Calculated properties

A neutral Nb vacancy in Nb4ZnSi in P4/mcc (24-atom cell) was studied in HSE06 hybrid DFT, where its density of states within about 0.4 eV of the Fermi energy equals 0.554 states/eV per atom.
In_Ge (site 7 of 10) in Ge5SiC in Imm2 (x_In = 5%) was studied in DFT-LDA, where its density of states within about 0.4 eV of the Fermi energy equals 0.141 states/eV per atom.